{"compound": "NbIr2", "space_group": "I4/mmm", "method": "r2SCAN+SOC", "mean density of states in a window of roughly ±0.2 eV centred on EF [states/eV per atom]": 1.230, "mean magnitude of the group velocity on the Fermi surface [10⁵ m/s]": 2.740}
{"compound": "Be2SeTe", "space_group": "I-42d", "method": "r²SCAN", "mass per unit volume [g/cm³]": 4.696, "avg. NN distance rNN [Å]": 2.305, "unit cell dimension a [Å]": 5.418, "c-axis length [Å]": 10.82, "Be-site bond length averaged over the 4 nearest neighbours [Å]": 2.348}
{"compound": "SrCaTe6", "space_group": "P-4", "method": "PET-OMat-S (machine-learned potential)", "formation enthalpy [eV/atom]": -0.73}
{"compound": "YHfSb", "space_group": "P4/nmm", "method": "r²SCAN", "ρ × λ parallel to the c axis [10⁻¹⁶ Ω m²]": 42.38}
{"compound": "B3PAsSb", "space_group": "Cm", "method": "r²SCAN", "remark": "without LO-TO splitting", "highest Γ-point phonon frequency [1/cm]": 763}
{"compound": "WTiMo2Te8", "space_group": "Pmm2", "system": "pressure: 0.5 GPa", "method": "r2SCAN+rVV10", "lowest Γ-point phonon frequency excluding acoustic modes (imaginary reported as negative) [1/cm]": 24.92}
{"compound": "RbAgTe", "space_group": "P-6m2", "method": "GGA-PBEsol", "CBM effective mass [m_e]": 0.07}
{"compound": "AlB2P2As", "space_group": "I-4m2", "system": "-1.5% biaxial strain in the (100) plane", "method": "GGA-PBEsol", "remark": "without LO-TO splitting", "highest Γ-point phonon frequency [1/cm]": 709}